Calculations on L21 Ni2NbSn with PBE0 yield a formation energy of -0.30 eV per atom. Calculations on GdRh2Si2 (I4/mmm) with GGA-PBEsol yield a formation energy of -1.17 eV per atom.